compound, space group, functional, result
intermetallic Ti2RuGa3, P6_3/mmc, DFT (r2SCAN), quadrupole coupling size (Ru) 35.4 MHz; highest NQR line (Ru) 10.5 MHz; field gradient Vzz (Ga) -7.82 ×10²¹ V/m²; field gradient's asymmetry (Ga) 0.23; quadrupole coupling size (Ga) 32.3 MHz; highest NQR line (Ga) 16.3 MHz
intermetallic La3Ag11, Immm, DFT (r2SCAN), absorption of a small sphere in water (400 to 700 nm) 30 μm²/μm³; absorption of a small sphere in water (700 to 1350 nm) 5.0 μm²/μm³
lithium nickel niobium oxide (Li4NiNbO6), C2, hybrid DFT (HSE06), calculated band gap 2.22 eV
ordered CuSe1.5S0.5, Pm, DFT (r2SCAN), wavelength (dip in reflectance) 620 nm; reflectance (dip in reflectance) 22 %
CHf2N, P4/mmm, DFT (r2SCAN), interband ε2 (3 eV) 4.3; interband ε2 (5 eV) 7.0
calcium zirconium antimonide (CaZrSb2), R-3m, r2SCAN+rVV10, formation energy -1.00 eV per atom
ScGaI4, C2/m, r2SCAN+rVV10, electron mass within layers 0.97 m_e; electron density of states mass 5.5 m_e; effective density of conduction states at 300 K 3.2e+20 per cm³; distance to the next conduction band 0.68 eV; hole mass 0.45 m_e; hole mass within layers 0.35 m_e
C16H22CdN4O8, P-1, r2SCAN+rVV10, energy above hull 173 meV/atom; cohesive energy 4.69 eV/atom; density 1.82 g/cm³
O6PdSb2, P4_2/mnm, DFT (r2SCAN), "electrons per atom (filled shells, O 2p) 5.0; band centre from the valence band top (filled shells, O 2p) -4.29 eV"
Ag2SnV3S6, P-62m, DFT (r2SCAN), "electrons per atom (filled shells, V 3d) 3.9; band centre from the Fermi level (filled shells, V 3d) -2.43 eV; electrons per atom (filled shells, S 3p) 4.5; band centre from the Fermi level (filled shells, S 3p) -4.02 eV"
calcium chromium hafnium oxide (Ca2CrHfO6), P2_1/c, r2SCAN+U, hole mass (along b) 4.2 m_e; hole mass (at 4° from a) 4.4 m_e; hole mass (at 4° from the normal to the ab plane) 16 m_e
Li4Mn3Ni3O16Te2, Cm, r2SCAN+U, mean Bader charge (Li) 0.90 e; mean Bader charge (Ni) 1.33 e; mean Bader charge (Mn) 1.89 e; mean Bader charge (Te) 3.37 e; mean Bader charge (O) -1.25 e